| Compound | Symmetry | Case | Method | Result |
|---|---|---|---|---|
| CaMn4Ge6 | I-42m | (001) surface, 4.4 Å film | PBEsol+DMFT | largest lasting moment of a d shell in the paramagnet 2.670 μB; largest instantaneous moment of a d shell 3.065 μB |
| HfTi5Ga6 | Immm | - | PBEsol | density of states within about 0.4 eV of the Fermi level 0.720 states/eV per atom; shear modulus (Hill average) 73.34 GPa; Young's modulus (Hill average) 184.5 GPa; Poisson's ratio (Hill average) 0.258; longitudinal speed of sound in a polycrystal 5.497 km/s; transverse speed of sound in a polycrystal 3.140 km/s |
| orthorhombic V$_{4}$Pd | #69 | (1 0 0) surface, d$_{slab}$ = 10.7 Å | r2SCAN | work function 3.93 eV |
| monoclinic Co$_{2}$Pt$_{2}$Cu$_{3}$ | #12 | - | PBEsol | longitudinal speed of sound in a polycrystal 4.799 km/s; transverse speed of sound in a polycrystal 2.383 km/s; elastic Debye temperature 344.4 K |